- NaAlSe2 (I-42d): PBEsol total magnetic moment per atom 0.0 μB per atom
- La-Co-Be compound LaCoBe₂ (R3̄m): PBEsol total magnetic moment per atom 0.0 μB per atom
- lead tin bromide (Pb₂SnBr₆) (C2/m): r²SCAN, of the electrons alone birefringence 0.207, optical refractive index 2.340
- Ta₂O₃Cl₄ (Pnma): r2SCAN total magnetic moment per atom 0.0 μB per atom
- ytterbium gallium silicide (YbGaSi) (P6̄m2): r2SCAN enthalpy of formation -0.6 eV per atom
- zirconium beryllium boride (ZrBeB) (I4₁md): PBEsol PBEsol temperature derivative of pressure at constant volume and 300 K 3.44 MPa/K
- Th2Al2C3 (C2/m): r2SCAN formation energy with respect to competing phases 9 meV/atom, DOS(E_F) 0.16 per eV per atom
- delafossite LuAgO2 (R-3m): r²SCAN, averaged at 300 K ⟨m_h*⟩ 1.00 m_e
- YNaGe₂N₄ (I4̄): LDA enthalpy of formation -0.8 eV per atom
- Mg-Hf-Zr compound MgHfZr (P4/nmm): r2SCAN formation energy with respect to competing phases 22 meV/atom, DOS(E_F) 0.89 per eV per atom
- RbSbTe₂ (R3̄m): r2SCAN calculated density 5.08 g cm⁻³, formation energy with respect to competing phases 12 meV/atom, cohesion energy 2.56 eV per atom
- scandium rhodium oxide (ScRhO₃) (R3c): HSE06 calculated lowest direct bandgap 3.10 eV